Formula & System & Functional & Remark & q_Bader of the reacting O atom at the transition state [e] & q_Bader of the reacting H atom at the transition state [e] & q_Bader of the reacting Ru atom at the transition state [e] & q_Bader of the reacting C atom at the transition state [e] \\
\hline
methylated amorphous SiO2 (a model of SiOCH), with 2.8 Si-CH3 and 1.4 OH per nm² & reaction O-H* + Ru(EtCp)2 → O-Ru(EtCp)* + EtCpH (Ru(EtCp)2 = bis(ethylcyclopentadienyl)ruthenium) at a full inhibitor layer of butanoic acid (bound by nPrCOOH + OH* → C4H7O2* + H2O; 0.7 per nm²), 1.45 nm² cell & r2SCAN+rVV10 & one patch of a glass that a learned potential made; the slab may have a lower form & -1.45 & 0.42 & 0.81 & -0.18 \\